{"compound": "Cs3BiPu2Te6", "space_group": "C2/m", "method": "r2SCAN+rVV10 shifted to the HSE06 gap", "refractive index at long wavelengths": 2.49, "electronic permittivity": 6.19, "refractive index at 589 nm": 2.70, "birefringence at long wavelengths": 0.183, "birefringence at 589 nm": 0.285, "onset of direct absorption at 1 per μm [eV]": 2.45}
{"compound": "Ba3FeO4", "space_group": "R-3c", "method": "r2SCAN+U shifted to the HSE06 gap", "refractive index at long wavelengths": 2.00, "electronic permittivity": 4.00, "refractive index at 589 nm": 2.06, "birefringence at long wavelengths": 0.041, "birefringence at 589 nm": 0.067, "Abbe number": 21}